Computed values

| compound | symmetry | functional | net magnetization [Bohr magnetons per atom] |
|---|---|---|---|
| rhombohedral RbK2Au3P2 | R-3m, no. 166 | r2SCAN | 0.00 |